[r2SCAN meta-GGA] La₅O₄(SeO₃)₂Cl₃ in No. 12: electrons per atom (filled shells, La 5d) = 1.1, band centre from the valence band top (filled shells, La 5d) = -2.03 eV, electrons per atom (filled shells, La 4f) = 0.2, band centre from the valence band top (filled shells, La 4f) = -1.12 eV, electrons per atom (filled shells, Se 4p) = 2.1, band centre from the valence band top (filled shells, Se 4p) = -5.09 eV